We ran DFT-r2SCAN on He hopping between interstitial positions in Ti (space group P63/mmc) (highest-energy transition state of (001) in-plane migration, He neighboring 3 Ti) and found that its lower vibrational energy ħω of He perpendicular to the migration path (host atoms fixed) is 49 meV and its higher He vibrational frequency ħω normal to the jump path in a rigid host lattice is 51 meV. We ran RPBE//rev-vdW-DF2 on bond scission in adsorbed Si2Cl6 yielding SiCl2SiCl3* + Cl* on the Si/Ti-terminated (131) plane of the C54 polymorph of TiSi2 (Miller indices for a < b < c) (remark: the saddle is mainly another motion than the bond's breaking) and found that its ETS − E(gas-phase reactant) is 0.49 eV. When a Zn atom (neighbours O at 1.94, 1.97 and 2.03 Å; H at 1.67 Å; nearest metal Zn at 2.91 Å; 1.67 Å from the defect) at interstitial H (charge -1; as H on metal; nearest metals Zn at 1.7 Å, Ga at 1.8 Å, In at 2.6 Å, Ga at 3.0 Å and Zn at 3.0 Å) in amorphous In-Ga-Zn-O (In:Ga:Zn = 2:1:3) is calculated with r2SCAN ΔSCF (remark: not checked against measurements; a learned potential made the glass; usually not the lowest form at this charge; without the cell's charged background, about 0.2 eV higher per unit of positive charge), the core-electron binding energy shift ΔCEBE of Zn 2p from the Zn mean in the defect-free film is -0.03 eV. We ran rev-vdW-DF2 on Ti(N(CH3)2)3 adsorbed on Si/Ti-terminated Ti5Si3(0001) (remark: the program warned about an electronic state) and found that its Bader charge on the adsorbate (net) is -0.36 e, its adsorption-induced work function shift Δφ for a surface area of 1.44 nm² per adsorbate is -0.88 eV and its maximum harmonic vibrational wavenumber of the adsorbate is 3038 cm^-1. When a single In atom adsorbed on monolayer 1T-HfS2 is calculated with r2SCAN+rVV10 (remark: may depend on the cell and k-mesh), the closest S separation at the energetically most favourable adsorption site is 2.89 Å, the adsorption height at the most stable site, measured from the clean surface's topmost atom is 2.00 Å, the net Bader charge at the lowest-energy adsorption site is 0.75 e and the size of the adatom's Hirshfeld spin moment at its lowest-energy binding site is 0.00 Bohr magnetons. We ran harmonic transition-state theory on optB88-vdW//rev-vdW-DF2 on the elementary step SiH3Cl* → SiH3* + Cl* on the Si termination of tetragonal WSi2(112) at 12.9 nm⁻² O precoverage (1.24 nm² surface supercell) (remark: the same calculation in rev-vdW-DF2 missed its lab check on clean surfaces' barriers; the surface itself rearranges; it may split as it lands; may include a further rebuilding of the surface) and found that its log10 of the forward rate coefficient in s⁻¹ at 200 °C is -4.9, its log10 of the forward rate coefficient in s⁻¹ at 300 °C is -1.9 and its log10 of the forward rate coefficient in s⁻¹ at 400 °C is 0.1. We ran r2SCAN+rVV10 on a free-standing (001) film of 4 cation layers cut from polar orthorhombic (Pca21) HfO2 (polar axis c, 1×2 cell, with 1 × (O²⁻ added on the positive face and O²⁻ taken off on the negative face) per 52 Å² cell) (remark: not checked against measurements; it may have no barrier to the lower form; only metastable) and found that its surface energy per unit area (mean of both faces) is 2.35 J/m^2, its E_rel (reference: bulk monoclinic P21/c) is 1003.3 meV per cation, its E − E_min (E_min: lowest energy found for this film) is 174 meV per cation and its E_vac at the face with positive polarisation charge referenced to E_vac at the face with negative polarisation charge is -0.89 eV. We ran PBEsol on HSE06 geometries on Cr_Si in 3C-SiC (3C polytype, charge 0, spin 1, about Td symmetry, nucleus: Cr with 4 C at 1.95 Å, part of the defect and with the most spin) (remark: not checked against measurements) and found that its ⁵³Cr quadrupole coupling constant is 0.00 MHz. When N on O's site next to Ta on Hf's site in HfZrO4 (space group Pc) (an ordered alloy, in its lowest form at each charge) is calculated with DFT-HSE06 (remark: not checked against measurements), the lowest principal value of the force dipole tensor at defect charge q = 0 (positive when it dilates the crystal) is -3.9 eV, the intermediate principal elastic dipole component, charge 0 (sign convention: positive = expansive) is -2.0 eV and the largest principal value of the elastic dipole tensor in charge state 0 (positive for lattice expansion) is -1.5 eV. We ran HSE06 + one-dimensional multiphonon theory on H_i in cubic BAs (overall spin moment 0 μB when the defect charge is +1, 1 μB when it is 0) (remark: from an extrapolated curve; other routes probably dominate; such values missed their lab check badly, and real capture can be far faster) and found that its electron capture cross section by direct multiphonon emission at 300 K for the defect in charge state +1 is 3.2e-20 cm², its electron capture cross section by direct multiphonon emission at 150 K for the defect in charge state +1 is 5.8e-22 cm², its electron capture cross section by direct multiphonon emission at 450 K for the defect in charge state +1 is 5.7e-19 cm², its electron capture coefficient Cn at 300 K by direct multiphonon capture, initial charge state +1 is 6.2e-13 cm³/s and its apparent activation energy for thermally activated electron capture, from σn(T) near 300 K, capture at charge +1 is 0.18 eV. When the reaction NiCp(NO)* + O* → Ni(NO)* + cyclo[CH(O)CHCHCHCH]* on Ni(111) is calculated with harmonic transition-state theory on optB88-vdW//rev-vdW-DF2 (remark: the same calculation in rev-vdW-DF2 missed its lab check on barriers; a ligand is bound by another atom than usual; the barrier may be too low, as DFT didn't follow the whole path; only an estimate, as no saddle converged), the log10 of the reverse rate constant in s⁻¹ at 300 °C, per site at unit coverages is 4.7. We ran binary-encounter-Bethe (BEB) theory on G0W0 levels//ωB97X-D3(BJ) on gaseous CuBr (name: copper monobromide) (remark: not checked against measurements) and found that its total electron ionization cross section at 70 eV is 7.50 Å², its total electron ionization cross section at 100 eV is 7.62 Å², its total electron ionization cross section at 200 eV is 6.74 Å², its total electron ionization cross section at 500 eV is 4.51 Å² and its total electron ionization cross section at 1000 eV is 2.92 Å². When 2H-WSe2 (P63/mmc) with 6.25% of the Se atoms replaced by Sb (2.0×10²¹ cm⁻³) (neutral dopants periodically arranged in the layered bulk, cell fixed to the undoped r2SCAN+rVV10 one, spin-orbit interaction omitted) is calculated with TASK on r2SCAN+rVV10 geometries (remark: the same calculation in HSE06 missed its lab check), the m_opt,c of the pristine host under rigid-band hole doping to the same carrier concentration is 1.58 mₑ and the hole optical effective mass perpendicular to c from the rigid bands of the pristine host at equal carrier density is 0.708 mₑ. We ran PBEsol ΔSCF on r2SCAN+rVV10 geometries on a C atom (bonded to O and Co; C-O 1.16 Å, C-Co 1.72 Å) of intact adsorbed dicobalt hexacarbonyl tert-butylacetylene on InGaZnO4 (amorphous, bare surface) (adsorption density 0.86 nm⁻²) (remark: not checked against measurements; one small patch, and a learned potential made the glass; less sure, as electrons probably drifted into a level that the hole pulls down) and found that its core-level C 1s binding-energy shift (relative to C bonded to O and Co in gaseous CCTBA, a mean over 6 such atoms) is -0.05 eV. When the reaction Al-O + HF → Al-F + H-O of one molecule with one Al-O bond in MgAl2O4 in the amorphous state (one typical site, d(Al–O) = 1.77 Å, ∠Al–O–X = 104°, 115° and 128° to this bond, attacked Al coordination 4 O, leaving O coordination 1 Al + 3 Mg) is calculated with r2SCAN+rVV10 (remark: a learned potential made the glass; other bonds change too; the molecule falls apart with no barrier; the attacked bond doesn't fully break), the ZPE(products) − ZPE(free reactant molecule) − ZPE(empty glass) is 0.13 eV. When the reaction Ni(CH3CH(CH2)NCHCHNCH(CH3)CH3)(iPr-dad)* → Ni(iPr-dad)* + CH3CH(CH2)NCHCHNCH(CH3)CH3* on Al-terminated NiAl(100) (iPr-dad: 1,4-diisopropyl-1,4-diazabutadiene) is calculated with harmonic transition-state theory on optB88-vdW//rev-vdW-DF2 (remark: the same calculation in rev-vdW-DF2 missed its lab check on barriers; the saddle has no imaginary mode on a rigid slab; DFT didn't follow the whole path), the log10 of the forward rate coefficient in s⁻¹ at 200 °C is 4.6, the log10 of the forward rate coefficient in s⁻¹ at 300 °C is 6.0, the log10 of the forward rate coefficient in s⁻¹ at 400 °C is 7.0 and the log10 of the reverse rate constant in s⁻¹ at 300 °C, per site at unit coverages is -3.7. When an O atom (bonded to 3 Ga; 1.79 Å from the defect) at an O vacancy (charge 0; the missing O was bonded to 3 Ga; nearest metals Ga at 1.4 Å, Ga at 1.7 Å, Ga at 2.0 Å, Ga at 3.3 Å and Ga at 3.7 Å) in amorphous In-Ga-Zn oxide (In:Ga:Zn = 1:4:1) is calculated with LAK on r2SCAN geometries (remark: such values missed their lab check; a learned potential made the glass; includes a lasting rearrangement of the glass), the oxygen-17 quadrupolar coupling C_Q is 5.71 MHz. When the reaction SiH2Cl2* → SiHCl2* + H* on Si-terminated NbSi2(10-12) precovered with 16.3 F per nm² (1.53 nm² cell) is calculated with harmonic transition-state theory on r2SCAN+rVV10//rev-vdW-DF2 (remark: the same calculation in rev-vdW-DF2 missed its lab check on clean surfaces' barriers; the layer has a lower arrangement that the search missed; the surface itself rearranges; counts from the reactant's rearranged layer; may include a further rebuilding of the surface; no saddle, and the path may rise further), the decadic logarithm of the reactive sticking coefficient at 300 °C in the absence of blocking by the layer is -12.8. We ran DFT-r2SCAN on Co_Ga in cubic GaP (overall spin moment 2 μB when the defect charge is 0, 3 μB when it is -1) (remark: depends on the cell's size; such values missed their lab check) and found that its luminescence band width at 0 K for capture of an electron by the defect with charge 0 is 0.12 eV and its free-to-bound emission linewidth at 0 K (hole capture in charge state -1) is 0.10 eV. When the recoil ejection of H from the surface of Si(111)–H (one H per top Si atom) modified by 5.2 nm⁻² of added H (outward normal impulse on an outermost hydrogen atom bound to 1 surface silicon atom, 1.15 nm² simulation cell at 0 K) is calculated with r2SCAN+rVV10 on r2SCAN geometries (remark: the same calculation in r2SCAN missed its lab check on differences between elements' cohesive energies), the energy cost of removing a neutral hydrogen atom with all atomic positions fixed is 3.83 eV. We ran PBE0-D3(BJ) on r2SCAN+rVV10 geometries on one CH4 molecule in amorphous GeS2 (at one cell's lowest site, centred 3.81 Å from the nearest atom of the undisturbed glass, closest contact H to S 3.12 Å) (remark: not checked against measurements; a learned potential made the glass) and found that its solution energy (relative to the free gas, negative if bound) is -0.36 eV. When a Zn atom (bonded to 5 O; 3.64 Å from the defect) at an O vacancy with one H 3.9 Å away (charge -1; as H on metal; the missing O was bonded to 1 In and 2 Ga; the metals nearest to the vacant site are In at 1.4 Å, Ga at 1.7 Å, Zn at 2.2 Å, Ga at 2.8 Å and Zn at 3.6 Å) in amorphous In-Ga-Zn-O (In:Ga:Zn = 1:2:1) is calculated with HSE06 on r2SCAN geometries (remark: such values missed their lab check; a learned potential made the glass; metals trap two of the electrons, and in HSE06 such forms are almost never as stable as charge +1), the ⁶⁷Zn quadrupolar coupling constant C_Q is -24.1 MHz. When Na-doped zincblende ZnO (4.17% cation substitution) with charge-compensating vacancies on 2.08% of the O sites (stress-free, Zn46Na2O47 SQS supercell, one configuration) is calculated with DFT-PBEsol (remark: not checked against measurements), the energy relative to the wurtzite phase is 15.7 meV per formula unit. When one Ne atom in ZrSiO4 in the amorphous state is calculated with r2SCAN+rVV10 (remark: not checked against measurements; a learned potential made the glass), the 5-cell median of the bottleneck energy on the easiest permeation path through the glass, relative to the permeant in vacuum is 1.19 eV, the E_top − E_gas for permeation, ZPE included (highest point of the easiest path through the glass above the free-gas level, 5-cell median) is 1.22 eV, the diffusion energy barrier ΔE_diff (top of the easiest pathway through the glass, with the lowest-energy site as zero), median value for 5 cells is 1.28 eV and the ZPVE-corrected diffusion energy barrier (top of the easiest percolation path through the glass, lowest-energy site taken as zero, median over 5 cells) is 1.30 eV.